[harmonic transition-state theory on r2SCAN+rVV10//rev-vdW-DF2] reaction AlH2(Cp)* → AlH(Cp)* + H* on Al-terminated RuAl(100) (remark: the same calculation in rev-vdW-DF2 missed its lab check on barriers; the saddle has no imaginary mode on a rigid slab): base-10 logarithm of the forward reaction rate constant in s⁻¹ at 200 °C = 1.6, base-10 logarithm of the forward reaction rate constant in s⁻¹ at 300 °C = 3.6, base-10 logarithm of the forward reaction rate constant in s⁻¹ at 400 °C = 5.1, log10 of the backward rate constant in site⁻¹ s⁻¹ at 300 °C and unit coverages = 11.1, log10 of the fraction of gas-phase collisions with the surface that lead to reaction at 300 °C = 0.0
[DFT (r2SCAN)] amorphous gallium zinc oxide with an atomic Ga:Zn ratio of 1:5, Ga atom (bonded to 4 O; to 5 O without the defect; 2.40 Å from the defect) at an O vacancy (charge +2; the missing O was bonded to 1 Ga and 3 Zn; nearest metals Zn at 2.1 Å, Zn at 2.2 Å, Zn at 2.3 Å, Ga at 2.4 Å and Zn at 3.5 Å) (remark: such values missed their lab check; a learned potential made the glass; includes a lasting rearrangement of the glass; the sign means little, as η is near 1): ⁷¹Ga C_Q = 12.7 MHz, asymmetry parameter η of the electric field gradient tensor = 0.91
[scalar-relativistic MP2] pair of neutral Lu and Ir atoms in vacuum, lowest state found, referenced to the free atoms (remark: not checked against measurements): two-body interaction energy at 1 Å separation = 263.7 eV
[PBE0-D3(BJ) on r2SCAN+rVV10 geometries] amorphous Y2Si2O7, reaction Y-O + H2O → Y-OH + H-O of one molecule with one Y-O bond, at one 2.26 Å bond picked for a low product, with the attacked Y bonded to 8 O, and the leaving O to 1 Si and 2 Y at angles of 98° and 141° to the bond (remark: a learned potential made the glass): calculated HOMO–LUMO gap at Γ of the initial molecule-free cell = 6.71 eV, calculated Eg(Γ) of the cell in the reactant complex = 6.77 eV